First-principles data

(110)-oriented FeO₃ surface [#23]
functional: r²SCAN+U
surface energy per unit area: 0.41 J m⁻²

Y3O5 [P63/mcm]
functional: r2SCAN meta-GGA
maximum on-site magnetic moment: 0.36 μ_B
saturation magnetic polarisation Js: 0.00 T
energy of the lowest non-ferromagnetic order relative to the ferromagnetic state: -45 meV per magnetic atom

Mn3Fe3BAs2 [P-62m]
functional: r2SCAN meta-GGA
V/N: 11.9 Å³ per atom

Cs₃Ga₄In₅ [#119]
functional: an optimally tuned hybrid (PBE-based, with a spin-orbit correction)
offset of the lowest direct gap above the band gap, calculated with the optimally tuned hybrid: 0.21 eV